First-principles data

When a neutral H interstitial (H_i) in H6PtSr2 (Cmce) (36-atom cell) is calculated with r2SCAN (remark: doubtful), the net magnetic moment of the simulation cell (spin only) is 0.333 μB and the largest atomic spin magnetic moment is 0.091 μB.
When BaGa2Pt2 (P4/nmm) is calculated with MACE-MPA-0 (machine-learned potential), the Voigt–Reuss–Hill shear modulus is 16.24 GPa, the Young's modulus (Voigt–Reuss–Hill average) is 45.52 GPa, the elastic stiffness c11 is 115.3 GPa, the elastic stiffness c12 is 40.64 GPa, the elastic stiffness c13 is 70.44 GPa and the elastic stiffness c33 is 106.6 GPa.
We ran EAM (force field) on Co2NiAg (P4mm) and found that its bulk modulus K is 138 GPa.
We ran PBEsol on the AgCa6Ga5 (010) surface (Cmmm) (7.7 Å film) (remark: doubtful) and found that its density of electronic states g(E) within roughly 0.2 eV on either side of the Fermi level is 0.787 states/eV per atom.
When a neutral In-on-Au antisite defect (InAu) (site 4 of 5) in Au5In6Sb4 (P1) (30-atom cell, from the pure elements) is calculated with PET-OMat-S (machine-learned potential), the formation energy is 0.85 eV.
When the Ga2LaPd2Sc (10-10) surface (P-3m1) (3.8 Å film) is calculated with vdW-DF, the calculated Eg is 0.00 eV.
When AuNi3SbSn2 (P1) is calculated with r2SCAN, the density of electronic states g(E) within roughly 0.4 eV on either side of the Fermi level is 0.465 states/eV per atom.
When a Zr atom occupying an Y lattice site (ZrY) (next to 3 As, 2 Bi and 1 Se) in As2BiSeY4 (P2/m) (1 in 16) is calculated with r²SCAN+SOC, the density of electronic states g(E) within roughly 0.4 eV on either side of the Fermi level is 0.300 states/eV per atom.